Computed values

Calculations on dissolved Ge in TiSi2 (space group Cmcm) (rich limits set by the pure elements or spontaneous vacancies, ignoring other compounds) with optB86b-vdW on r2SCAN geometries (remark: the same calculation in r2SCAN missed its lab check) yield an equilibrium activation energy of diffusion by Si vacancies, from its most stable site (Ti-rich) of 0.67 eV and an equilibrium activation energy of diffusion by Si vacancies, from its most stable site (Si-rich) of 1.52 eV.